Simulation summary

Ir4B (P21/m) by r2SCAN meta-GGA → formation energy -0.07 eV/atom